Q: What does DFT-r2SCAN give for the (11$\bar{2}$0) surface plane of RbBrF$_{2}$ (space group R$\bar{3}$m) (4.6 Å thick film)?
A: The ionisation energy is 6.79 eV.

Task: estimate the DFT (LDA) result for a sheet of Te2Se (space group P63mc) (4 layers) (remark: doubtful).
Answer: ionisation energy 5.91 eV

Q: What does HSE06+D3 give for a sheet of Hf$_{3}$TiS$_{4}$Se$_{4}$ (space group Pm) (thickness 1 layer)?
A: The ionisation energy is 6.22 eV.

Task: estimate the DFT-r2SCAN result for the (110) surface plane of Ba$_{2}$FeBiO$_{6}$ (space group Fm$\bar{3}$m) (8.7 Å thick film) (remark: not the ground state).
Answer: ionisation energy 5.09 eV